gaseous SiCl3(OMe); PBE0-D3(BJ); min. d(Si-Cl) (central atom–ligand) 2.017 angstrom; longest center-to-ligand Si-Cl distance 2.033 angstrom; r(Si-O) between the central atom and the ligand 1.607 angstrom; IAO charge on the central Si 1.32 e; Bader partial charge on the Si centre 3.05 e
gaseous SiCl3(NiPr2), name: trichloro(diisopropylamino)silane; ωB97X-D3(BJ); center-to-ligand d_min(Si–Cl) 2.033 angstrom; longest Si(center)–Cl(ligand) distance 2.045 angstrom; interatomic distance d(Si-N) 1.678 angstrom; minimum bond angle θ(Cl–Si–Cl) 105 degrees; max. bond angle Cl-Si-Cl 107 degrees; smallest angle subtended at silicon by its chlorine and nitrogen neighbours 112 degrees
gaseous SiCl3(OSiMe3); PBE0-D3(BJ); min. d(Si-Cl) (central atom–ligand) 2.025 angstrom; longest center-to-ligand Si-Cl distance 2.038 angstrom; r(Si-O) between the central atom and the ligand 1.590 angstrom; IAO charge on the central Si 1.33 e; Bader partial charge on the Si centre 3.07 e
gaseous SiCl2(SMe2)⁻, doublet, in loosely held pieces, anion of: dichloro(dimethyl sulfide)silicon; ωB97X-D3(BJ); shortest Si–Cl interatomic distance 2.214 angstrom; interatomic distance d(Si-S) 5.272 angstrom